{"formula": "O₆V₂Y", "sg": "C2", "xc": "PBE+U", "volume per atom [Å³ per atom]": 11.7}
{"formula": "AlBi₂FeO₆", "sg": "C2/m", "case": "pressurized to 8 GPa", "xc": "rSCAN", "remark": "doubtful: the result may owe much to the strain of another method's geometry", "net spin moment [Bohr magnetons per atom]": 0.41}
{"formula": "ReSSe", "sg": "P-6m2", "xc": "r2SCAN", "mean density of states in a window of roughly ±0.2 eV centred on EF [states/eV per atom]": 0.818}
{"formula": "GaLiSSe", "sg": "P3m1", "xc": "PET-OMAD-S (machine-learned potential)", "remark": "doubtful: it includes the strain energy of another functional's geometry", "enthalpy of formation [eV atom⁻¹]": -0.64}
{"formula": "In₅N₂P₃", "sg": "Cm", "case": "(112̄0) biaxial strain, ε = -2%", "xc": "BLYP", "mean density of states in a window of roughly ±0.2 eV centred on EF [states/eV per atom]": 0.076}
{"formula": "cubic perovskite NbO₃Sr", "sg": "Pm3̄m", "case": "(001) biaxial strain, ε = -0.75%", "xc": "PBE", "mean density of states in a window of roughly ±0.2 eV centred on EF [states/eV per atom]": 0.246, "strain energy per atom [meV atom⁻¹]": 1.750, "mean in-plane stress (negative in compression) [GPa]": -2.776}
{"formula": "Ni2H", "sg": "R-3m", "case": "spins ferromagnetic", "xc": "PBE", "largest on-site spin moment [Bohr magnetons]": 0.215}
{"formula": "Be₃CdHgSe₅", "sg": "Imm2", "case": "+1.2% strain applied along the [100] axis", "xc": "vdW-DF2", "electron effective mass m* [m_0]": 0.15}
{"formula": "Ba₃HfO₉Zr₂", "sg": "P4/mmm", "case": "pressurized to 3 GPa", "xc": "PBEsol", "remark": "doubtful", "direction-averaged hole mass mh (harmonic mean) [m_0]": 1.138}
{"formula": "Pt3PdSi4", "sg": "Pm", "xc": "PET-OMAD-S (machine-learned potential)", "Hill-averaged shear modulus GH [GPa]": 64.63, "VRH-averaged elastic modulus E [GPa]": 173.0, "Poisson's ratio (Voigt–Reuss–Hill average)": 0.339, "vL (polycrystal) [km s⁻¹]": 4.844, "polycrystalline shear wave velocity [km s⁻¹]": 2.393, "Debye temperature (elastic) [K]": 325.9}
{"formula": "GeSi", "sg": "Cm", "case": "+3% strain applied along the [100] axis", "xc": "PBEsol", "volume per atom [Å³ per atom]": 23.5}
{"formula": "O₂SnZn", "sg": "P3m1", "xc": "HSE03", "computed bandgap energy [eV]": 0.30}
{"formula": "Pb₈S₃Se₅", "sg": "P2/m", "xc": "PBEsol", "enthalpy of formation [eV atom⁻¹]": -0.54}
{"formula": "C₆Si₅V", "sg": "P4̄m2", "case": "pressurized to 2.5 GPa", "xc": "PW91", "mean density of states in a window of roughly ±0.4 eV centred on EF [states/eV per atom]": 0.198}
{"formula": "Hf₂NbO₈W", "sg": "Cm", "xc": "r2SCAN+D3(BJ)-ATM", "remark": "doubtful", "mean density of states in a window of roughly ±0.4 eV centred on EF [states/eV per atom]": 0.200}
{"formula": "Ge₅N₈Si", "sg": "Pm", "xc": "HSE06", "computed bandgap energy [eV]": 4.13}
{"formula": "O₉Pb₃Ti₂Zr", "sg": "Pm", "xc": "PBEsol", "volume per atom [Å³ per atom]": 13.2}
{"formula": "AlB2-type TiB2", "sg": "P6/mmm", "case": "-1% biaxial strain in the (11-20) plane", "xc": "PBEsol", "strain along the (112̄0) plane normal [%]": 0.272}
{"formula": "hcp Y", "sg": "P63/mmc", "case": "at 3 GPa", "xc": "PBEsol", "mean density of states in a window of roughly ±0.2 eV centred on EF [states/eV per atom]": 1.884}
{"formula": "24R-silicon carbide", "case": "(0001) biaxial strain, ε = -1%", "xc": "GFN1-xTB (tight binding)", "direction-averaged hole mass mh (harmonic mean) [m_0]": 1.059, "experiment": "unstrained SiC (phase not stated): hole mass 1 m_e (mean value)"}
{"formula": "La4PdNiO8", "sg": "C2/m", "case": "at 1.5 GPa", "xc": "PBE", "remark": "not the ground state", "net spin moment [Bohr magnetons per atom]": 0.11}
{"formula": "Mn₂ReSi", "sg": "Fm3̄m", "xc": "r2SCAN", "remark": "doubtful", "mean density of states in a window of roughly ±0.2 eV centred on EF [states/eV per atom]": 0.497}
{"formula": "CuPt", "sg": "P4/mmm", "case": "pressurized to 9 GPa", "xc": "PET-OMat-S (machine-learned potential)", "remark": "without LO-TO splitting", "top zone-centre optical mode [cm^-1]": 246}
{"formula": "FeS", "sg": "P4/nmm", "case": "+1.6% biaxial strain in the (001) plane", "xc": "PBE+D3(BJ)", "a [angstrom]": 3.636, "unit-cell parameter c [angstrom]": 4.764, "ρ_calc [g/cc]": 4.636, "average nearest-neighbor distance [angstrom]": 2.175, "distance from sulfur to the closest atom in its first coordination shell [angstrom]": 2.175, "longest S bond length in the first coordination shell [angstrom]": 2.175, "experiment": "unstrained FeS (mackinawite, P4/nmm): a = 3.675, c = 5.03 Å (sulfur-deficient FeS1-x, x 0.04-0.07), density 4.3 g/cm³ (natural mineral, minor Ni, calculated from X-ray cell)"}
{"formula": "zirconium titanate (ZrTiO₄)", "sg": "I4̄m2", "xc": "PBEsol", "direction-averaged hole mass mh (harmonic mean) [m_0]": 2.645}
{"formula": "GeSi2", "sg": "Cm", "xc": "PBE", "average distance from the Ge site to its 4 nearest neighbors [angstrom]": 2.435}
{"formula": "Co₂IrNi", "sg": "P4/mmm", "xc": "PBEsol", "remark": "not the ground state", "enthalpy of formation [eV atom⁻¹]": 0.08}
{"formula": "HfZrC2", "sg": "P4/mmm", "case": "-1.2% uniaxial strain along [001]", "xc": "PBEsol", "remark": "without LO-TO splitting", "top zone-centre optical mode [cm^-1]": 585}
{"formula": "In₃N₄Sc", "sg": "Cm", "xc": "r2SCAN", "volume per atom [Å³ per atom]": 15.3}
{"formula": "AgCo₃Nb₂", "sg": "R3̄m", "xc": "PBE", "a [angstrom]": 4.854, "unit-cell parameter c [angstrom]": 12.59, "ρ_calc [g/cc]": 9.127, "average nearest-neighbor distance [angstrom]": 2.576, "distance from niobium to the closest atom in its first coordination shell [angstrom]": 2.826, "longest Nb bond length in the first coordination shell [angstrom]": 3.089}
{"formula": "CoCuIn₂", "sg": "P4/mmm", "xc": "PBEsol", "remark": "not the ground state", "volume per atom [Å³ per atom]": 15.5}
{"formula": "STO (SrTiO₃)", "sg": "P4mm", "case": "(001) biaxial strain, ε = +0.8%", "xc": "r2SCAN", "remark": "doubtful", "direction-averaged hole mass mh (harmonic mean) [m_0]": 1.171}